Calculated properties

Calculations on Ga2BAs3 in P3m1 (+3.6% biaxial strain in the (10-10) plane, other dimensions held) with PET-MAD-S 1.6 (machine-learned potential) yield an E_strain of 29.96 meV atom⁻¹ and an avg. in-plane stress (+ = tension) of 6.213 GPa.